KCu3Te3 (R-3), (11-23) surface by DFT (r2SCAN) => surface energy σ 0.23 J m-2
SrY2O4 (strontium yttrate) (Pnma) by DFT (r2SCAN) => lattice thermal conductivity along the most conductive direction at 300 K (BTE, r2SCAN) 7.11 W/(m K)